With DFT-r2SCAN, we obtain for Sr$_3$PtHfTiO$_9$ in P2$_1$/c, monoclinic an O₂ evolution overvoltage of 0.44 V, a free energy change from *OH to *O of 1.67 eV, an OH adsorption free energy of 0.40 eV and an abs(ΔG_O* − ΔG_OH* − 1.6 eV) of 0.07 eV.
Calculations on Sr$_2$CaIrO$_6$ in P2$_1$/c, monoclinic with DFT-r2SCAN yield an O₂ evolution overvoltage of 0.48 V, a free energy change from *OH to *O of 1.67 eV, an OH adsorption free energy of -0.06 eV and an abs(ΔG_O* − ΔG_OH* − 1.6 eV) of 0.07 eV.
Calculations on CaCdFeAlO$_5$ in P2$_1$2$_1$2$_1$, orthorhombic with DFT-r2SCAN yield an O₂ evolution overvoltage of 0.48 V, a free energy change from *OH to *O of 1.71 eV, an OH adsorption free energy of 0.09 eV and an abs(ΔG_O* − ΔG_OH* − 1.6 eV) of 0.11 eV.
Calculations on Cu$_2$FeGaO$_4$ in P2/m, monoclinic with DFT-r2SCAN yield an O₂ evolution overvoltage of 0.50 V, a free energy change from *OH to *O of 1.47 eV, an OH adsorption free energy of 0.95 eV and an abs(ΔG_O* − ΔG_OH* − 1.6 eV) of 0.13 eV.
Calculations on MnFe$_2$GaO$_6$ in P$\bar{1}$, triclinic with r2SCAN+U yield an O₂ evolution overvoltage of 0.88 V, a free energy change from *OH to *O of 2.11 eV and an OH adsorption free energy of 1.09 eV.
With r2SCAN+U, we obtain for monoclinic sodium cobalt orthosilicate an O₂ evolution overvoltage of 0.90 V, a free energy change from *OH to *O of 2.13 eV, an OH adsorption free energy of 0.42 eV and an abs(ΔG_O* − ΔG_OH* − 1.6 eV) of 0.53 eV.
Calculations on LiNi$_2$MnO$_4$ in Cmmm, orthorhombic with r2SCAN+U yield an O₂ evolution overvoltage of 0.79 V, a free energy change from *OH to *O of 2.02 eV and an OH adsorption free energy of 0.96 eV.
Calculations on BaAgPO$_4$ in P2$_1$/c, monoclinic with DFT-r2SCAN yield an O₂ evolution overvoltage of 0.97 V, a free energy change from *OH to *O of 2.20 eV, an OH adsorption free energy of 2.13 eV and an abs(ΔG_O* − ΔG_OH* − 1.6 eV) of 0.60 eV.